[at 0 K, r²SCAN] LaBi3O4S2 (Pc): largest component of the clamped Pockels tensor = 19.45 pm/V, clamped n³r along the optimal direction = 398.7 pm/V, max. n³r^S/ε (ε parallel to the field) = 8.94 pm/V
[at 0 K, r²SCAN+rVV10] tetragonal SrLaON (I41md): largest component of the clamped Pockels tensor = 25.85 pm/V, clamped n³r along the optimal direction = 355.1 pm/V, max. n³r^S/ε (ε parallel to the field) = 6.72 pm/V
[at 0 K, the Pockels tensor] RbTlF4 (Pbcm): largest component of the clamped Pockels tensor = 0.00 pm/V, max. n³r^S/ε (ε parallel to the field) = 0.00 pm/V, clamped n³r along the optimal direction = 0.0 pm/V
[at 0 K, the Pockels tensor] trigonal cesium antimony chloride (P-3m1): largest component of the clamped Pockels tensor = 0.00 pm/V, n³r^S/ε in the optimum orientation (ε ∥ applied field) = 0.00 pm/V, largest product of refractive index cubed and clamped Pockels coefficient = 0.00 pm/V
[at 0 K, r²SCAN] triclinic Ta3Sb5O16 (P1): largest component of the clamped Pockels tensor = 5.02 pm/V, clamped n³r along the optimal direction = 57.5 pm/V, max. n³r^S/ε (ε parallel to the field) = 1.34 pm/V
[at 0 K, r²SCAN+rVV10] Cs2TeSeS (Cc): largest component of the clamped Pockels tensor = 48.76 pm/V, largest product of refractive index cubed and clamped Pockels coefficient = 852.4 pm/V, n³r^S/ε in the optimum orientation (ε ∥ applied field) = 81.60 pm/V
[at 0 K, r²SCAN] LiZnNbO4 (P4122): largest component of the clamped Pockels tensor = 0.46 pm/V, clamped n³r along the optimal direction = 4.0 pm/V, max. n³r^S/ε (ε parallel to the field) = 0.28 pm/V
[at 0 K, r²SCAN] LiCdVO4 (Pc): largest component of the clamped Pockels tensor = 2.14 pm/V, largest product of refractive index cubed and clamped Pockels coefficient = 13.2 pm/V, n³r^S/ε in the optimum orientation (ε ∥ applied field) = 1.78 pm/V
[at 0 K, r²SCAN] NaNbSi2O7·3H2O (P1): largest component of the clamped Pockels tensor = 15.73 pm/V, n³r^S/ε in the optimum orientation (ε ∥ applied field) = 8.99 pm/V, largest product of refractive index cubed and clamped Pockels coefficient = 84.8 pm/V
[at 0 K, r²SCAN] tetragonal AgGaGeSe4 (I-4): largest component of the clamped Pockels tensor = 6.27 pm/V, largest product of refractive index cubed and clamped Pockels coefficient = 119.1 pm/V, n³r^S/ε in the optimum orientation (ε ∥ applied field) = 12.16 pm/V
[at 0 K, r²SCAN] Rb3(SeO4)F (P-43m): largest component of the clamped Pockels tensor = 2.37 pm/V, n³r^S/ε in the optimum orientation (ε ∥ applied field) = 1.42 pm/V, largest product of refractive index cubed and clamped Pockels coefficient = 7.9 pm/V
[at 0 K, r²SCAN] tetragonal BeSiP2 (I-42d): largest component of the clamped Pockels tensor = 0.93 pm/V, largest product of refractive index cubed and clamped Pockels coefficient = 23.7 pm/V, n³r^S/ε in the optimum orientation (ε ∥ applied field) = 2.41 pm/V
[at 0 K, r²SCAN] rhombohedral BiGaO3 (R3c): largest component of the clamped Pockels tensor = 14.64 pm/V, clamped n³r along the optimal direction = 188.5 pm/V, max. n³r^S/ε (ε parallel to the field) = 5.74 pm/V
[at 0 K, r²SCAN] cadmium telluride (CdTe): largest component of the clamped Pockels tensor = 6.96 pm/V, largest product of refractive index cubed and clamped Pockels coefficient = 143.5 pm/V, n³r^S/ε in the optimum orientation (ε ∥ applied field) = 13.42 pm/V
[at 0 K, r²SCAN+rVV10] tetragonal Na2InAlTe4 (I-4): largest component of the clamped Pockels tensor = 5.01 pm/V, largest product of refractive index cubed and clamped Pockels coefficient = 65.7 pm/V, n³r^S/ε in the optimum orientation (ε ∥ applied field) = 7.84 pm/V
[at 0 K, r²SCAN+rVV10] tetragonal sodium tetrathiovanadate (Na3VS4) (P-421c): largest component of the clamped Pockels tensor = 6.63 pm/V, largest product of refractive index cubed and clamped Pockels coefficient = 82.2 pm/V, n³r^S/ε in the optimum orientation (ε ∥ applied field) = 7.99 pm/V
[at 0 K, r²SCAN] tetragonal lithium calcium silicate (Li2CaSiO4) (I-42m): largest component of the clamped Pockels tensor = 0.68 pm/V, largest product of refractive index cubed and clamped Pockels coefficient = 3.3 pm/V, max. n³r^S/ε (ε parallel to the field) = 0.28 pm/V
[at 0 K, r²SCAN+rVV10] orthorhombic K4S3Cl2 (Cmc21): largest component of the clamped Pockels tensor = 11.75 pm/V, largest product of refractive index cubed and clamped Pockels coefficient = 66.3 pm/V, n³r^S/ε in the optimum orientation (ε ∥ applied field) = 11.21 pm/V
[at 0 K, r²SCAN] rhombohedral sodium trioxovanadate(V) (NaVO3) (R3c): largest component of the clamped Pockels tensor = 21.70 pm/V, largest product of refractive index cubed and clamped Pockels coefficient = 234.2 pm/V, n³r^S/ε in the optimum orientation (ε ∥ applied field) = 16.69 pm/V
[at 0 K, r²SCAN] BaZnSe2 (Cmc21): largest component of the clamped Pockels tensor = 3.85 pm/V, largest product of refractive index cubed and clamped Pockels coefficient = 57.0 pm/V, max. n³r^S/ε (ε parallel to the field) = 3.06 pm/V
[at 0 K, r²SCAN] wurtzite GaN (P63mc): largest component of the clamped Pockels tensor = 0.56 pm/V, largest product of refractive index cubed and clamped Pockels coefficient = 7.3 pm/V, n³r^S/ε in the optimum orientation (ε ∥ applied field) = 0.69 pm/V
[at 0 K, r²SCAN] orthorhombic lithium thioantimonate (Li3SbS4) (Pmn21): largest component of the clamped Pockels tensor = 2.70 pm/V, clamped n³r along the optimal direction = 23.4 pm/V, max. n³r^S/ε (ε parallel to the field) = 3.53 pm/V
[at 0 K, r²SCAN+rVV10] orthorhombic InAlSeS2 (Cmc21): largest component of the clamped Pockels tensor = 2.40 pm/V, largest product of refractive index cubed and clamped Pockels coefficient = 28.6 pm/V, n³r^S/ε in the optimum orientation (ε ∥ applied field) = 2.35 pm/V
[at 0 K, r²SCAN] ThZr(CN2)N2 (P3m1): largest component of the clamped Pockels tensor = 10.64 pm/V, clamped n³r along the optimal direction = 148.7 pm/V, max. n³r^S/ε (ε parallel to the field) = 6.90 pm/V